With DFT (PBEsol), we obtain for InNiO3 (R3c) a total magnetic moment per atom of 0.12 μB/atom.

With hybrid DFT (HSE06), we obtain for Hf4GaAsN2(11-20) surface (P-6m2) (4.9-Å-thick slab) an electronic DOS in a window of about ±0.2 eV centered on the Fermi energy of 0.354 states/eV per atom.

Calculations on Sc2HfPd3Ge3(010) surface (Amm2) (11.6-Å-thick slab) with vdW-DF3-opt2 yield an electronic DOS in a window of about ±0.2 eV centered on the Fermi energy of 0.537 states/eV per atom.

With hybrid DFT (HSE06), we obtain for ordered AgAl0.25Ga0.75Te2 (P1) a mean atomic volume of 30.5 Å³ per atom.

Calculations on a neutral Sn-on-Rh antisite in La3Rh2PtSn3 (P31m) (27-atom supercell, referenced to the pure elements) with PET-MAD-S 1.6 (machine-learned potential) yield a formation enthalpy of 0.93 eV.

Calculations on As incorporated on the N sublattice (site 1 of 3) in In2NP (P3m1) (1 of 9 replaced) with DFT (r2SCAN) yield a substitution energy E_sub of -1.05 eV.

With MS-B86bl, we obtain for LaCo2Ga5 (Immm) (remark: doubtful: it includes the strain energy of another functional's geometry) a formation energy per atom of -0.48 eV/atom.

With DFT (PBEsol), we obtain for Ge substituting for Ga (site 1 of 2) in In5Ga2As7 (R3m) (16.7% Ge) a theoretical ε(lowest unoccupied) − ε(highest occupied) of 0.000 eV.

With PET-OMat-S (machine-learned potential), we obtain for a neutral Pb-on-Th antisite in Rb2ThPbS4 (P2/m) (32-atom supercell, referenced to the pure elements) a formation enthalpy of 6.17 eV.

With hybrid DFT (HSE06), we obtain for Mg2Pd2In3 (C2/m) a theoretical band gap of 0.00 eV.

With hybrid DFT (HSE06), we obtain for BiSb3V4O16 (P2) a mean atomic volume of 13.5 Å³ per atom.

Calculations on Bi incorporated on the Si sublattice in β-zirconium monosilicide (1 of 12 replaced) with DFT (r2SCAN) yield an a-axis length of 3.812 Å, a cell parameter along the b axis of 10.03 Å, a length of lattice vector c of 3.813 Å, a doped-site bond distance d_avg, averaged over the 9 nearest neighbours of 2.875 Å and a ΔV_atom/V_atom of 3.448 %.